Computed values

When an N atom (bonded to 2 C and Zr, and to Zr of the surface; one of 2 alike) of intact adsorbed Zr(NEtMe)4 on clean monoclinic ZrO₂(1̄11) slab (adsorbed at an areal density of 0.75/nm²) is calculated with r²SCAN ΔSCF on r²SCAN+rVV10 geometries (remark: its lab check passed, but had no case like this), the N 1s binding energy (referenced to the vacuum level of the adsorbate-free surface, calibrated to one measured line) is 402.50 eV.

We ran rev-vdW-DF2 on a single Mn_Ru defect on a site 2.3 Å under the stepped (101̄5) surface of Ru (remark: this method missed its lab check on pure metals; its moment differs between functionals, so its structure may too) and found that its substitution energy relative to an isolated Mn atom and bulk Ru is -4.16 eV and its segregation energy E_seg with respect to the same type of site at a depth of 3.9 Å (negative if this site is favoured) is -0.26 eV.

When Nb_2 cluster on monolayer MoSe₂ (unreacted with the surface) is calculated with rev-vdW-DF2 (remark: the same calculation in r2SCAN+rVV10 missed its lab check; rests on an intact structure that is metastable against reacting with the surface), the energy change on going from the flat-lying to the heaped or upright form is 0.75 eV.

We ran binary-encounter-Bethe (BEB) theory on G0W0 levels//ωB97X-D3(BJ) on gaseous ZnEt2(py) (name: diethyl(pyridine)zinc) (remark: this method missed its lab check) and found that its maximum total ionisation cross section by electron impact is 28.5 Å².

We ran r2SCAN on an In–vacancy defect pair (In_Ga–Vac_Ga) in hexagonal gallium(III) nitride (spin state with total moment 3 μB for defect charge 0 and 2 μB for defect charge -1) (remark: the spin is unsure; such energies were too low in their lab check) and found that its vertical PL energy, conduction band electron captured by the defect at q = 0 is 1.05 eV, its vertical optical ionization energy, electron to the conduction band, initial charge state -1 is 1.85 eV, its Eem for hole capture at q = -1 (vertical, if radiative) is 0.52 eV and its Franck-Condon photoionization energy for hole release from charge 0 is 1.32 eV.

When an O atom (bonded to 1 H at 0.97 Å and 2 Ga at 1.91 to 1.98 Å; bonded to the added H; 3.5 Å into the amorphous InGa3Zn2O8 from the interface) at an O vacancy with added 2 H (charge +2; 5.9 Å into the amorphous InGa3Zn2O8 from the interface) in a stack of a-HfO₂/a-InGa₃Zn₂O₈ stack is calculated with PBEsol ΔSCF on HSE06 geometries (remark: atoms' shifts narrowly missed their lab check; one small model of the interface; includes a wider rearrangement of the stack; atoms move off their sites; the passivant doesn't stay bonded at the defect), the XPS binding-energy shift of O 1s from the same atom's defect-free value is 1.98 eV, the O 1s core-level shift in the initial-state approximation, with respect to the same atom in the absence of the defect is 1.30 eV and the final-state component of the O 1s CLS vs. the same atom in the defect-free cell is 0.68 eV.

We ran r2SCAN on an O atom (bonded to 2 In and 1 Ga at 1.88 to 2.11 Å) in amorphous multicomponent oxide with In, Ga and Zn cations in a mole ratio of 3:2:1 (pristine structure from quench run 7) (remark: such values missed their lab check; a learned potential made the glass) and found that its oxygen-17 quadrupolar coupling C_Q is 5.01 MHz and its quadrupole asymmetry parameter η is 0.58.

We ran HSE06 on r²SCAN geometries on an O atom (bonded to 3 In and 1 Ga; 3.75 Å from the defect) at an O vacancy with one H 3.6 Å away (charge -1; as H on metal; the missing O was bonded to 2 In, 1 Ga and 1 Zn; the metals nearest to the vacant site are Zn at 1.8 Å, In at 1.8 Å, Zn at 2.5 Å, In at 2.7 Å and In at 3.5 Å) in amorphous multicomponent oxide with In, Ga and Zn cations in a mole ratio of 4:1:1 (remark: such values missed their lab check; a learned potential made the glass; it may ionize in a larger cell; metals trap two of the electrons, and in HSE06 such forms are almost never as stable as charge +1) and found that its oxygen-17 quadrupolar coupling C_Q is -3.56 MHz.

We ran HSE06 on Zn at an interstitial site (Znᵢ) in wurtzite beryllia (P6₃mc, No. 186) (ground-state configuration along the migration path) (remark: not checked against measurements) and found that its relaxation volume ΔV_rel of the +2 charge state, Fermi energy at the valence band edge is 16.1 Å3 and its relaxation volume ΔV_rel of the +2 charge state, Fermi energy at the conduction band edge is 32.1 Å3.

When a Zr atom (bonded to 1 H at 1.81 Å and 5 O at 2.06 to 2.31 Å; bonded to the added H; 1.0 Å into the amorphous ZrO2 from the interface) at interstitial H (charge -1; 0.4 Å into the amorphous SiO2 from the interface) in a stack of a-ZrO₂/a-SiO₂ stack is calculated with PBEsol ΔSCF on HSE06 geometries (remark: atoms' shifts narrowly missed their lab check; one small model of the interface; includes a wider rearrangement of the stack), the XPS binding-energy shift of Zr 3d from the same atom's defect-free value is -0.48 eV, the Zr 3d core-level shift in the initial-state approximation, with respect to the same atom in the absence of the defect is -0.40 eV and the final-state component of the Zr 3d CLS vs. the same atom in the defect-free cell is -0.08 eV.

We ran r2SCAN on a free-standing 0.83 nm thick (110) film of osmium monosilicide (Pm3̄m, No. 221) (number of atomic layers N = 4) (remark: this method missed its lab check on elements' work functions) and found that its work function Φ is 5.05 eV.

We ran rev-vdW-DF2 on the band of the symmetric C-H stretch of CH3 bonded to N (mixed with the C-H stretch of CH3 bonded to N; 2 modes per cell) at the reacting site after the step N-H* + Mo(NtBu)2(NMe2)2 → N-Mo(NtBu)2(NMe2)* + HNMe2 on β-Si₃N₄(0001) functionalized with NH₂ at 6.0/nm² and NH at 6.0/nm² (slab model with a cell area of 1.5 nm²) (remark: such values missed their lab check in r2SCAN+rVV10; the product may have lower forms) and found that its intensity-weighted centroid of the harmonic frequencies is 2851 cm⁻¹.

We ran HISS on H_i in the interfacial region of Al₂O₃ on Ge(001) (3.9 Å into the Ge from interface 1, the upper (001) face of Ge against Al2O3, bonded to 2 Ge at charge +1, bonded to 1 Ge at charge -1, Fermi level at the VBM of Ge, against H2 molecules) (remark: one site in one model; not checked against measurements) and found that its ΔHf (q = +1) is 1.04 eV, its ΔHf (q = 0) is 1.63 eV and its ΔHf (q = -1) is 2.22 eV.

We ran rev-vdW-DF2//r²SCAN+rVV10 on the etch step (*Si)2(*SiH)Si• + XeF2(g) → (*Si)2(*SiH)SiF + XeF(g) (the dangling bond taking F from XeF2) on dimerized Si(100)-(2×1) with one terminal Si-H bond per dimer atom (lateral cell size: 1.18 nm²) (remark: r2SCAN+rVV10 missed its lab check on barriers; no saddle was found; other bonds change too; semilocal DFT tends to lower or remove radicals' barriers) and found that its overall reaction barrier, taken as the greatest climb from any state to a later one on the energy profile including desorption is 2.87 eV.

We ran DD-RSH-CAM on Nb incorporated on the Zn sublattice (Nb_Zn) in zinc-blende ZnSe and found that its free-to-bound emission linewidth at room temperature (electron capture in charge state +2) is 0.32 eV.

We ran RPBE ΔSCF on r²SCAN+rVV10 geometries on an N atom (bonded to 2 C and Zr, and to Ti of the surface; one of 3 alike) of intact adsorbed Zr(NMe2)4 on bare, unpassivated (001) surface of the C54 polymorph of TiSi₂ (adsorbed at an areal density of 0.64/nm²) (remark: not checked against measurements; the thin slab distorts; the surface is metastable, as it has a lower form; a bond of the surface opens) and found that its N 1s binding energy plus the adsorbate-free surface's work function, minus the 1s binding energy of N bonded to 2 C and Zr in gas-phase Zr(NMe2)4 is -0.41 eV.